First-principles data

Ir5RhY6 [Cmmm, #65]; r2SCAN; density of states at the Fermi level: 0.28 per eV per atom